Simulation summary

Q: What does r²SCAN on HSE06 geometries give for an O<sub>i</sub> center in InGaZnO<sub>4</sub> (space group P2/m, no. 10) (Ga and Zn ordered in rows, charge -1, spin 1/2, about Cs symmetry, nucleus: In with 6 O at 2.12 to 2.24 Å, 5.96 Å from the atom with the most spin, mean of 2 alike) (remark: this charge is never the stable one; the state is in doubt)?
A: The indium-115 quadrupole coupling constant eQV_zz/h is 175 MHz and the net spin within the atom's Voronoi cell is 0.001 electrons.

Task: estimate the PBEsol on HSE06 geometries result for the Zn<sub>In</sub>-H<sub>i</sub> associate in bixbyite In<sub>2</sub>O<sub>3</sub> (charge +1, spin 1/2, on the In site with 6 O at a mean 2.19 Å, about C1 symmetry, nucleus: In with 6 O at 2.12 to 2.27 Å, 2.27 Å from the atom with the most spin).
Answer: indium-115 quadrupole coupling constant eQV_zz/h 159 MHz and net spin within the atom's Voronoi cell -0.004 electrons